DFT-r2SCAN gives tetragonal Ca₂MgPd₃As₄ in P4̄m2, No. 115 a Ca-3d N(EF) per eV per Ca atom of 0.18, a Pd-4d N(EF) per eV per Pd atom of 0.42, an As-4s N(EF) per eV per As atom of 0.047 and an As-4p N(EF) per eV per As atom of 0.51.
DFT-r2SCAN predicts that cubic LaMgAgAl in F4̄3m, No. 216 has a La-5d N(EF) per eV per La atom of 0.68, a La-4f N(EF) per eV per La atom of 0.090, an Ag-4d N(EF) per eV per Ag atom of 0.049 and an Al-3p N(EF) per eV per Al atom of 0.49.
DFT-r2SCAN predicts that orthorhombic Ca₃Ag in Pnma, No. 62 has a Ca-3d N(EF) per eV per Ca atom of 0.69 and an Ag-4d N(EF) per eV per Ag atom of 0.027.
DFT-r2SCAN predicts that hexagonal Ti₆SiTe₂ in P6̄2m, No. 189 has a Ti-3d N(EF) per eV per Ti atom of 0.91, a Si-3p N(EF) per eV per Si atom of 0.060, a Te-5s N(EF) per eV per Te atom of 0.004 and a Te-5p N(EF) per eV per Te atom of 0.047.
DFT-r2SCAN predicts that SrMgSi2 in Pnma has a Sr-4d N(EF) per eV per Sr atom of 0.14 and a Si-3p N(EF) per eV per Si atom of 0.14.
DFT-r2SCAN gives tetragonal WPd₅Au₄ in P4/mmm, No. 123 a W-5d N(EF) per eV per W atom of 0.92, a Pd-4d N(EF) per eV per Pd atom of 0.47 and an Au-5d N(EF) per eV per Au atom of 0.13.
DFT-r2SCAN gives rhombohedral Y₈BSe₃S₄ in R3̄m, No. 166 an Y-4d N(EF) per eV per Y atom of 0.44, a B-2p N(EF) per eV per B atom of 0.083, a Se-4p N(EF) per eV per Se atom of 0.058 and a S-3p N(EF) per eV per S atom of 0.046.
DFT-r2SCAN gives trigonal YRh₃In₂ in P3̄m1, No. 164 an Y-4d N(EF) per eV per Y atom of 0.22, a Rh-4d N(EF) per eV per Rh atom of 0.32, an In-5s N(EF) per eV per In atom of 0.013 and an In-5p N(EF) per eV per In atom of 0.22.
DFT-r2SCAN predicts that tetragonal Y₅Ge₂B₈ in P4/mbm, No. 127 has an Y-4d N(EF) per eV per Y atom of 0.50, a Ge-4s N(EF) per eV per Ge atom of 0.003, a Ge-4p N(EF) per eV per Ge atom of 0.17 and a B-2p N(EF) per eV per B atom of 0.16.
DFT-r2SCAN gives tetragonal La₃MgCu₂ in P4/mmm, No. 123 a La-5d N(EF) per eV per La atom of 1.24, a La-4f N(EF) per eV per La atom of 0.12 and a Cu-3d N(EF) per eV per Cu atom of 0.14.
DFT-r2SCAN predicts that rhombohedral Ca₃Ni₈Pt in R3̄m, No. 166 has a Ca-3d N(EF) per eV per Ca atom of 0.15, a Ni-3d N(EF) per eV per Ni atom of 0.73 and a Pt-5d N(EF) per eV per Pt atom of 0.24.
DFT-r2SCAN predicts that orthorhombic V₃W₂Mo₃ in Immm, No. 71 has a V-3d N(EF) per eV per V atom of 0.56, a W-5d N(EF) per eV per W atom of 0.28 and a Mo-4d N(EF) per eV per Mo atom of 0.25.
DFT-r2SCAN predicts that hexagonal MgNi₆Si₄ in P6̄m2, No. 187 has a Ni-3d N(EF) per eV per Ni atom of 0.31 and a Si-3p N(EF) per eV per Si atom of 0.28.
DFT-r2SCAN gives hexagonal Co₃GeSi₂ in P6/mmm, No. 191 a Co-3d N(EF) per eV per Co atom of 0.36, a Ge-4s N(EF) per eV per Ge atom of 0.008, a Ge-4p N(EF) per eV per Ge atom of 0.18 and a Si-3p N(EF) per eV per Si atom of 0.17.
DFT-r2SCAN predicts that Nb10Ge6P in P-31m has a Nb-4d N(EF) per eV per Nb atom of 0.74, a Ge-4s N(EF) per eV per Ge atom of 0.011, a Ge-4p N(EF) per eV per Ge atom of 0.10 and a P-3p N(EF) per eV per P atom of 0.067.
DFT-r2SCAN predicts that Mg6PdZn in I4/mmm has a Pd-4d N(EF) per eV per Pd atom of 0.12 and a Zn-3d N(EF) per eV per Zn atom of 0.004.
DFT-r2SCAN gives VNi12Sb3 in P4/mmm a V-3d N(EF) per eV per V atom of 1.23, a Ni-3d N(EF) per eV per Ni atom of 0.73, a Sb-5s N(EF) per eV per Sb atom of 0.021 and a Sb-5p N(EF) per eV per Sb atom of 0.52.
DFT-r2SCAN predicts that orthorhombic BaMg₅Ge₂ in Immm, No. 71 has a Ba-5d N(EF) per eV per Ba atom of 0.43, a Ge-4s N(EF) per eV per Ge atom of 0.026 and a Ge-4p N(EF) per eV per Ge atom of 0.25.
r2SCAN+rVV10 gives tetragonal HgSnAs₂ in I4̄2d, No. 122 a Hg-5d N(EF) per eV per Hg atom of 0.001, a Sn-5s N(EF) per eV per Sn atom of 0.00, a Sn-5p N(EF) per eV per Sn atom of 0.00, an As-4s N(EF) per eV per As atom of 0.00 and an As-4p N(EF) per eV per As atom of 0.009.
DFT-r2SCAN gives orthorhombic Hf₃Ni₂Zn₉ in Immm, No. 71 a Hf-5d N(EF) per eV per Hf atom of 0.84, a Ni-3d N(EF) per eV per Ni atom of 0.44 and a Zn-3d N(EF) per eV per Zn atom of 0.013.
DFT-r2SCAN gives tetragonal CeUSbN₂ in I4mm, No. 107 a N-2p N(EF) per eV per N atom of 0.003.
DFT-r2SCAN gives orthorhombic Th₂CoNiSi₄ in Amm2, No. 38 a Th-6d N(EF) per eV per Th atom of 0.26, a Th-5f N(EF) per eV per Th atom of 0.18, a Co-3d N(EF) per eV per Co atom of 0.46, a Ni-3d N(EF) per eV per Ni atom of 0.21 and a Si-3p N(EF) per eV per Si atom of 0.13.
DFT-r2SCAN gives hexagonal TaVGeC in P6̄m2, No. 187 a Ta-5d N(EF) per eV per Ta atom of 0.42, a V-3d N(EF) per eV per V atom of 0.80, a Ge-4s N(EF) per eV per Ge atom of 0.031, a Ge-4p N(EF) per eV per Ge atom of 0.19 and a C-2p N(EF) per eV per C atom of 0.081.
DFT-r2SCAN gives Sr2RhCu in Amm2 a Sr-4d N(EF) per eV per Sr atom of 0.28, a Rh-4d N(EF) per eV per Rh atom of 0.39 and a Cu-3d N(EF) per eV per Cu atom of 0.11.